Computed values

a free-standing (001) film of 6 cation layers cut from polar orthorhombic (Pca21) ZrO2 (polar axis c, 1×2 cell, with 2 × (OH⁻ added on the positive face and H⁺ added on the negative face), doped with 2 Ga for Zr and 1 O vacancy per 53 Å² cell, dopants in the outermost cation layer at the polarization's negative face) was studied in PBEsol on r2SCAN+rVV10 geometries (remark: the same calculation in r2SCAN+rVV10 missed its lab check; the doped film is only metastable with the dopants in the middle; includes a rearrangement of a face with the dopants in the middle), where its segregation energy from the film's middle (negative if favorable) equals -0.711 eV per Ga.
An In atom (bonded to 5 O; to 6 O without the defect; 2.55 Å from the defect) at an O vacancy (charge +2; the missing O was bonded to 3 In and 1 Zn; nearest metals In at 2.2 Å, Zn at 2.2 Å, In at 2.5 Å, In at 2.5 Å and Zn at 3.2 Å) in amorphous InZnO_x (In/Zn = 1/2) was studied in r²SCAN (remark: such values missed their lab check, which had only other elements; a learned potential made the glass; includes a lasting rearrangement of the glass; the sign means little, as η is near 1), where its quadrupole coupling C_Q of ¹¹⁵In equals 266 MHz and its field-gradient asymmetry η equals 0.92.
The reaction In(CH3)3(g) → In(CH3)2* + CH3* (dissociative adsorption; In(CH3)2 goes to the As atom and CH3 to the In atom) at a threefold atom at the trench's edge and the dimer atom that it bears (bare In and bare As) on clean InAs(001)-β2(2×4) (surface cell area 2.96 nm²) was studied in RPBE//r2SCAN+rVV10 (remark: not checked against measurements), where its adsorption energy before reaction (negative if bound) equals 0.14 eV and its reaction energy (from the separated reactants to the product) equals -0.37 eV.
Within DD-PBE0 on HSE06 geometries, the O_i–Zr_Hf pair in polar orthorhombic HfO2 (Pca21) (charge +1, spin 1/2, about C1 symmetry, nucleus: Hf with 7 O at 2.03 to 2.25 Å, 4.56 Å from the atom with the most spin) (remark: this charge is never the stable one; the electron may be partly the host's own; the isotropic part lacks core polarization) is found to have an isotropic ¹⁷⁷Hf hyperfine coupling a of 5.35 MHz and an axial ¹⁷⁷Hf hyperfine coupling b (A∥ = a + 2b) of 0.91 MHz.
The Ca_Y–Al_Y pair in bixbyite O3Y2 (charge 0, spin 1/2, on the Y site with 6 O at a mean 2.28 Å and the Y site with 6 O at a mean 2.28 Å, about C1 symmetry, nucleus: Y with 6 O at 2.24 to 2.35 Å, 5.0 Å from the atom with the most spin) was studied in HSE (remark: a lower, rearranged state exists; the isotropic part lacks core polarization), where its isotropic ⁸⁹Y hyperfine coupling a equals -0.52 MHz and its axial ⁸⁹Y hyperfine coupling b (A∥ = a + 2b) equals -0.41 MHz.
Within r²SCAN, brittle cleavage parallel to the (0001) crystallographic plane of CSi (P63mc) (6H polytype, cleaved between atomic layers 1.89 Å apart, giving one Si-terminated and one C-terminated surface) is found to have a traction (at a rigid opening of 0.15 Å) of 35.2 GPa, a traction (at a rigid opening of 0.3 Å) of 51.4 GPa, a traction (at a rigid opening of 0.45 Å) of 57.0 GPa, a traction (at a rigid opening of 0.52 Å) of 57.5 GPa, a traction (at a rigid opening of 0.6 Å) of 57.0 GPa and a traction (at a rigid opening of 0.8 Å) of 52.8 GPa.
a 2-atom W cluster on α-cristobalite SiO2(101) with 4.9 Si-H per nm² (lowest form found, unreacted with the surface) was studied in HSE06+D3(BJ)//r2SCAN+rVV10 (remark: the same calculation in r2SCAN+rVV10 missed its lab check; rests on an intact structure that is metastable against reacting with the surface), where its binding energy per atom against isolated adatoms (positive if bound) equals 1.70 eV, its energy to detach one atom as an isolated adatom equals 3.39 eV and its binding energy per atom against free atoms (positive if bound) equals 2.22 eV.
Within GGA-PBEsol, substitutional Ni on the Al site at the 1/2⟨110⟩ 60° dislocation in Al (Fm-3m) (1/2⟨110⟩(111) slip system, dislocation line along ⟨110⟩, one defect every 8.5 Å along the dislocation) is found to have a distance from Ni to its nearest atom (in the bulk) of 2.75 Å and a Löwdin charge of Ni (in the bulk) of 0.62 e.
An In atom (bonded to 5 O; 3.11 Å from the defect) at interstitial H (charge +1; as a hydroxyl; nearest metals Ga at 2.4 Å, Ga at 2.5 Å, In at 2.7 Å, Ga at 2.9 Å and Ga at 3.0 Å) in amorphous In-Ga-Zn oxide (In:Ga:Zn = 2:3:1) was studied in r²SCAN (remark: such values missed their lab check, which had only other elements; a learned potential made the glass), where its quadrupole coupling C_Q of ¹¹⁵In equals 201 MHz and its field-gradient asymmetry η equals 0.46.
An added P atom (bonded to 3 Si at 2.24 to 2.26 Å; 0.9 Å into the Si from the interface) at a Si dangling bond (backed by three Si, a centre of the Pb family) with P in place of the Si (charge 0; 0.9 Å into the Si from the interface) in a stack of Si4O5N2/Si(001) was studied in HSE06 ΔSCF (remark: atoms' shifts narrowly missed their lab check; one small model of the interface), where its core-level P 2p3/2 binding energy (from the valence band maximum of Si, calibrated to one measured line) equals 128.22 eV.
Within PBEsol ΔSCF on HSE06 geometries, a Si atom (bonded to 3 O at 1.65 to 1.67 Å and 1 Si at 2.44 Å; 1.3 Å from the defect's centre; 5.7 Å into the amorphous SiO2 from the interface) at an O vacancy (charge 0; 5.5 Å into the amorphous SiO2 from the interface) in a stack of SiO2 on (1-100)-oriented GaN (remark: atoms' shifts narrowly missed their lab check; one small model of the interface; the frozen core made Si's shifts 12% too large in test molecules) is found to have a core-level Si 2p binding-energy shift (relative to the mean line inside the amorphous SiO2 without the defect) of -0.10 eV, an initial-state part of the Si 2p shift (relative to the mean line inside the amorphous SiO2 without the defect) of 0.35 eV and a final-state (screening) part of the Si 2p shift (relative to the mean line inside the amorphous SiO2 without the defect) of -0.45 eV.
Within r²SCAN, the recoil ejection of O from the surface of clean MgO(100) (kick 50° from the outward normal at a random open azimuth to the outermost O, which has 5 O-Mg bonds to the surface, 1.41 nm² cell at 0 K) is found to have a mean length of its O-Mg bonds to the surface (before the kick) of 2.10 Å, a Bader charge of the kicked O (before the kick) of -1.67 e and a mean Bader charge of the Mg bonded to it (before the kick) of 1.67 e.